Simulation summary

[r2SCAN on r2SCAN+rVV10 geometries] hydroxylated anatase TiO2(001) slab with 4.7 terminally bound OH per nm² of surface, surface Ti atom (bonded to 4 O, and to O of the adsorbate; 1.5 Å below the adsorbate-free surface's top heavy atom) beside the adsorbed product of the step OH* + tBuOH → OtBu* + H2O, coverage 0.78 per nm² (remark: the real surface's full reconstruction is left out; the product may have lower forms): Bader charge of Ti (ground state) = 2.27 e, Bader charge of Ti (with the core hole, counting its charge) = 2.06 e
[r2SCAN on r2SCAN+rVV10 geometries] clean TiN(100) surface, surface Ti atom (bonded to 5 N, and to C of the adsorbate; 0.1 Å above the adsorbate-free surface's top heavy atom) beside the adsorbed product of the step ZnEt2 → ZnEt* + Et*, coverage 0.86 per nm² (remark: the product may have lower forms): Bader charge of Ti (ground state) = 1.93 e, Bader charge of Ti (with the core hole, counting its charge) = 1.55 e